| compound | space group | system | theory | remark | result |
|---|---|---|---|---|---|
| monoclinic (P21/c) Hf0.5Zr0.5O2 with uncompensated vacancies on 1.56% of the O sites | - | clamped to the polar phase's (111) plane at +2% biaxial strain, in its own lowest orientation, one quasi-random Hf16Zr16O63 cell | PBEsol | not checked against measurements | relative energy with respect to the ferroelectric Pca2_1 film -21.6 meV per formula unit |
| a free-standing (010) film of 9 cation layers cut from θ (C2/m) Al2O3 | - | indexed on a 11.8 × 2.9 × 5.6 Å cell, bare | LDA on r²SCAN+rVV10 geometries | not checked against measurements | γ_surf (mean of both faces) 2.0 J/m2; E − E_bulk (α, corundum, R3̄c) 575.4 meV per cation |
| low-density a-InGaZnO₄ (ρ = 5.24 g/cm³) | - | O atom (bonded to 2 In and 2 Ga; 3.74 Å from the defect) at an O vacancy with one H 2.4 Å away (charge -1; as H on metal; the missing O was bonded to 1 Ga and 2 Zn; the metals nearest to the vacant site are Zn at 1.5 Å, Ga at 1.6 Å, Zn at 1.6 Å, Zn at 3.5 Å and Ga at 3.6 Å) | LAK on r²SCAN geometries | such values missed their lab check; a learned potential made the glass; metals trap two of the electrons, and in HSE06 such forms are almost never as stable as charge +1 | ¹⁷O NMR quadrupolar coupling parameter C_Q -2.29 MHz |
| Zn4SeS3 | P-43m | Ag on Zn's site, an ordered alloy | HSE06 | less sure for a partly filled d or f shell; the host's gap may be too narrow | (0/-) acceptor level above the valence band 0.65 eV; (0/-) acceptor level below the conduction band 2.38 eV |
| oxygen interstitial defect in a-In-Ga-O, In/Ga = 3/1 | - | at a site where it rests at charge 0 as a peroxide ion, with O bonded to In at 2.09 Å, In at 2.23 Å, and O bonded to In at 2.20 Å, In at 2.22 Å | r2SCAN | a learned potential made the glass; not checked against measurements, and a related check on crystals missed; one site in one model | (0/2-) transition level above the valence band 0.74 eV |
| Ge(110), with one H on each top Ge atom | - | etch step (*Ge)(*GeH)2GeI + HI(g) → (*GeH)2GeI2 + *GeH (HI breaking the Ge-Ge back bond), 1.36 nm² cell | HSE06-D3(BJ)//r²SCAN+rVV10 with a ωB97M-V cluster correction | r2SCAN+rVV10 missed its lab check on barriers; other bonds change too | activation energy from the adsorbed state 2.21 eV; saddle-point energy relative to the separated-reactant asymptote 1.96 eV; energy barrier for the reverse reaction 2.22 eV; effective barrier (largest energy rise from an earlier to a later state along the pathway) 2.21 eV |
| a-InGaO (In:Ga = 1:5) | - | Ga atom (neighbours O at 1.84, 1.84 and 1.84 Å; H at 1.62 Å; nearest metal In at 2.98 Å; 1.59 Å from the defect) at an O vacancy holding one H (charge +1; as H on metal; the missing O was bonded to 1 In and 2 Ga; nearest metals Ga at 1.6 Å, In at 2.3 Å, Ga at 2.7 Å, Ga at 2.9 Å and Ga at 3.2 Å) | r2SCAN | not checked against measurements; a learned potential made the glass; includes a lasting rearrangement of the glass; without the cell's charged background, about 0.2 eV higher per unit of positive charge; with the core hole its sign may differ | initial-state Ga 1s core-level shift (CLS) from the mean Ga binding energy in the defect-free film 0.57 eV; initial-state Ga 1s core-level binding energy shift relative to the same atom in the defect-free structure 0.64 eV |
| 4H-SiC | P63mc | P on Si's site next to vanadium (V, which isn't a vacancy) on Si's site, in its lowest form at each charge | r2SCAN | not checked against measurements | P_min (q = 0), lowest principal value of the elastic dipole tensor P_ij (P > 0 for expansion) 1.4 eV; P_2 (q = 0), elastic dipole tensor eigenvalue with P_1 ≤ P_2 ≤ P_3 (positive for expansion) 4.8 eV; elastic dipole tensor, max. principal value (q = 0, > 0 for expansion) 7.5 eV |
| rutile SnO₂ | - | Br hopping between interstitial positions, path: the lowest for long-range travel along one line, charge +1 | PBEsol | not checked against measurements | migration energy 0.15 eV |
| CuAu-I ordered InGaAs₂ | - | Zn–H complex (Zn_Ga–Hᵢ), In and Ga in alternate (001) planes (the real alloy is mostly random), charge 0, Cs symmetry, local vibrational mode: the highest of 3, mainly a stretch of As-H | r2SCAN | - | fractional contribution of the defect's hydrogen atom to the kinetic energy of the mode 0.99; angle of the mode eigenvector to the crystallographic c axis at the defect's hydrogen atom 51 deg |
| SiO₂-covered 4H-SiC(11̄00) | - | O atom (bonded to 2 Si at 1.60 to 1.61 Å with an angle of 148°; 4.8 Å from the defect's centre; 2.5 Å into the amorphous SiO2 from the interface) at an O vacancy (charge 0; 5.4 Å into the amorphous SiO2 from the interface) in a stack | HSE06 ΔSCF | atoms' shifts narrowly missed their lab check; one small model of the interface | oxygen 1s binding energy minus its average over the interior of the amorphous SiO₂ lacking the defect -0.38 eV |
| pristine (0001) facet of β-phase Si₃N₄ | - | N atom (bonded to 2 C and Zr) of intact adsorbed Zr(NMe2)4, coverage 0.67 per nm² | PBEsol ΔSCF on r²SCAN+rVV10 geometries | its lab check passed, but had no case like this; the surface is metastable, as it has a lower form; partly dissociated, with a bond stretched by over 18% | N 1s binding energy (referenced to the vacuum level of the adsorbate-free surface, calibrated to one measured line) 403.60 eV; N 1s core-level shift with respect to the substrate line 0.79 eV |
| polar orthorhombic (Pca21) Hf0.5Zr0.5O2 | - | (011) film at +1% biaxial strain, one quasi-random Hf16Zr16O64 cell, uniform polarization reversal with the polar and spacer layers swapping roles | LDA | not checked against measurements | transition-state energy for polarization switching, relative to the initial polar state 63.8 meV per formula unit; spontaneous polarisation along c, taken as half the switched charge 54.7 μC/cm2 |
| NbAl₃ | I4/mmm, tetragonal | vacancy-mediated migration of Si, on Al's site, paired with a vacancy of Al | r2SCAN | - | Bader charge on Si in the most stable configuration -1.51 e; magnetic moment of Si in the lowest-energy state 0 μ_B; relaxation volume in the lowest-energy state -6.5 Å^3; d_min(Si-Al) in the lowest-energy configuration 2.65 angstrom; d_min(Si-Nb) in the lowest-energy configuration 2.80 angstrom |
| W₂C | P3̄1m, trigonal | vacancy-mediated migration of Cr, on W's site, paired with a vacancy of W | RPBE on r²SCAN geometries | the same calculation in r2SCAN missed its lab check | Q at fixed vacancy concentration 2.38 eV |
| the aqueous oxidation of the Si-Si bond of SiF3-Si(SiH3)2GeH3 (a cluster model of SiGe) by peracetic acid | - | 3 further explicit waters, etchant at 1 mol/L, multistep oxidation | ωB97M-V/C-PCM//B3LYP-D4 | this method missed its lab check; the change with temperature is unreliable | log₁₀(k_TST/s⁻¹) per bond (80 °C, [etchant] = 1 M) 3.3 |
| amorphous In-Ga oxide (In:Ga = 2:1) | - | O atom (bonded to 3 In and 1 Ga; 3.06 Å from the defect) at interstitial H (charge +1; as a hydroxyl; nearest metals Ga at 2.4 Å, In at 2.6 Å, Ga at 2.9 Å, In at 2.9 Å and In at 3.1 Å) | LAK on r²SCAN geometries | such values missed their lab check; a learned potential made the glass | ¹⁷O NMR quadrupolar coupling parameter C_Q 3.00 MHz |
| near-interface oxygen vacancy in a-Al₂O₃/a-SiO₂ | - | 0.5 Å into the amorphous Al2O3 from interface 2, total charge +1, reaction: H in the O vacancy → the vacancy + H on a nearby anion | r2SCAN | one path at one site in one model; only H's modes are counted; not checked against measurements | ZPE correction to E_a,fwd with ordinary hydrogen (protium) -0.050 eV; ZPE correction to the forward barrier (D) -0.035 eV; ΔE_ZPE,rev (H) -0.147 eV; ZPE(transition state) − ZPE(final state) for deuterium -0.104 eV; reaction ZPE change, products minus reactants, with ¹H 0.097 eV; ZPE correction to the reaction energy (D) 0.069 eV |
| HfSiO4 | I41/amd | interstitial N | r2SCAN | this charge state isn't settled | QTAIM charge of the N atom with the defect in the +5 charge state 0.98 e; QTAIM charge of the N atom with the defect in the +4 charge state 0.73 e; QTAIM charge of the N atom with the defect in the +3 charge state 0.55 e; QTAIM charge of the N atom with the defect in the 0 charge state -0.80 e; QTAIM charge of the N atom with the defect in the -1 charge state -1.21 e; QTAIM charge of the N atom with the defect in the -3 charge state -2.05 e |
| interfacial diffusion of S along the N-terminated Rh(111)–TiN(111) coincidence boundary | - | matched at 16:13 surface cells, rotated by 13.9°, TiN strained by -0.4% and -0.4% | PBEsol | the same calculation in r2SCAN missed its lab check; an idealized interface | energy of the segregated solute minus that at its most stable site in bulk Rh -1.02 eV |
| cubic Y₂O₃ | - | Ca–Ge complex (Ca_Y–Ge_Y), charge +1, spin 1/2, on the Y site with 6 O at a mean 2.28 Å and the Y site with 6 O at a mean 2.28 Å, about C1 symmetry, nucleus: Y with 6 O at 2.19 to 2.43 Å, 2.29 Å from the atom with the most spin | HSE06 | - | Voronoi atomic spin population ρ -0.007 electrons; N_s↑ − N_s↓ in the atom's PAW sphere -0.001 electrons; p-orbital spin population in the atom's PAW sphere -0.005 electrons; d-projected spin magnetization within the atom's PAW sphere -0.008 electrons; f-orbital spin population in the atom's PAW sphere 0.001 electrons |
| gas-phase reaction Ru(Me-amd)2(CO)2 → Ru(Me-amd)2(CO) + CO | - | Me-amd: N,N'-dimethylacetamidinate | a collision-limit estimate on ωB97M(2)//PBE0-D3(BJ) with Lindemann falloff | not checked against measurements | log10 of the upper-bound rate coefficient in s⁻¹ (300 °C, 100 Pa N₂ buffer gas) 1.9 |
| β-Ga₂O₃ (space group C2/m) doped with 3.2×10²¹ cm⁻³ P (8.33% substitution on the Ga sublattice) | - | periodic array of neutral dopants, site beside 4 O, at the undoped r2SCAN lattice, site symmetry m, no spin-orbit coupling | TASK on r²SCAN geometries | not checked against measurements; another form is close in energy, and other methods may prefer it | shift of the lowest split CBM level upon doping -2.324 eV; unfolded spectral weight of the lowest component of the split conduction band minimum 17 %; ΔE_C on doping, 2nd-lowest sublevel of the split edge 0.445 eV; spectral weight of the second-lowest sublevel of the split CBM 77 % |
| single Mg adatom on diamond(111) with one H on each top C atom | - | - | transition-state theory on rev-vdW-DF2 | the same calculation in r2SCAN+rVV10 missed its lab check on barriers; a barrier under about 0.01 eV isn't resolved; the prefactor is assumed, and may be tenfold off; only a scale, as the barrier is under 3 kT | adatom hop rate per path along the easy diffusion direction at 25 °C 6.2e+12 s⁻¹; adatom hop rate per path along the easy diffusion direction at 100 °C 7.8e+12 s⁻¹; adatom hop rate per path along the easy diffusion direction at 250 °C 1.1e+13 s⁻¹; adatom hop rate per path along the easy diffusion direction at 400 °C 1.4e+13 s⁻¹ |
| B on Si's site with added H near the interface of pseudomorphic Si0.75Ge0.25 on Si(001) | - | 7.5 Å into the Si from interface 1 | HSE06 | one site in one model; a metastable level; the passivant doesn't stay bonded at the defect; this method missed its lab check | (-1/-2) charge transition level above the VBM of Si₀.₇₅Ge₀.₂₅ 0.45 eV |
| pristine CoSi₂(111) terminated by a complete Si–Co–Si triple layer | - | I atom (bonded to Si) of intact adsorbed SiI4, coverage 0.91 per nm² | r²SCAN ΔSCF on r²SCAN+rVV10 geometries | not checked against measurements; at best metastable, as a reacted form is lower; a charge-transfer final state, so the main line may lie higher | BE(I 3d5/2) + Φ(adsorbate-free surface) − BE(I 3d5/2, I bonded to Si in SiI₄ gas) -1.77 eV; I 3d5/2 BE shift due to final-state effects, referenced to I bound to Si in SiI₄ vapor (WF of the adsorbate-free surface added to the BE) -2.31 eV |
| Dy₂O₃ | Ia3̄, cubic | Nb-for-Dy substitution, on the 8a site with 6 O neighbours at a mean 2.28 Å | DD-RSH-CAM | a charge may not be stable | lowest stable charge state -2 e |
| zero-bias (short-circuit) wurtzite GaN(0001) capacitor with two NbO₂-terminated SrNbO₃(001) contacts | - | 8 cation planes thick, cubic perovskite SrNbO3 strained to fit the film, single domain, planes counted from the interface that the polarization points away from | r²SCAN+rVV10 | not checked against measurements; an interface reacted | N(E_F) in cation plane 7 0.00083 per eV per cation; N(E_F) in cation plane 8 0.0049 per eV per cation |
| F on As's site in free-standing monolayer arsenene (buckled honeycomb) | - | - | dielectric-dependent range-separated hybrid r²SCAN | - | q at E_F = E_VBM + E_g/2 0.00 e; maximum stable defect charge q_max 1 e; most negative stable charge state -1 e |
| transfer of one iodine atom from AlI₃* to the surface, leaving AlI₂*, on IrAl(110) (Al/Ir-terminated, 2.9 preadsorbed CH₂CHCH₂/nm²) | - | 1.02 nm² cell | optB88-vdW//rev-vdW-DF2 | the same calculation in rev-vdW-DF2 missed its lab check on clean surfaces' barriers; the saddle has no imaginary mode on a rigid slab | forward activation barrier from the adsorbed reactant 0.31 eV; transition-state energy referenced to the vapor-phase reactant -2.25 eV; difference in gas-referenced transition-state energy between the covered and clean surfaces (covered − clean) 0.89 eV |
| VN | P6̄m2, hexagonal | Si-for-N substitution, rich limits set by the pure elements or spontaneous vacancies, ignoring other compounds | PBEsol on r²SCAN geometries | not checked against measurements | Si impurity formation energy in the V-rich limit, referenced to bulk Si 4.02 eV; Si impurity formation energy in the N-rich limit, referenced to bulk Si 6.77 eV |
| Si(100)-(2×1):F with one F per dimer atom | - | etch step (*Si)2(*SiF)SnF + F2(g) → (*Si)(*SiF)SnF2 + *SiF (F2 breaking the Sn-Si back bond; Sn in place of the reacting Si atom), 1.18 nm² cell | r²SCAN+rVV10 | - | length of the newly formed Sn–F bond in the product 1.91 angstrom; length of the newly formed Si–F bond in the product 1.65 angstrom |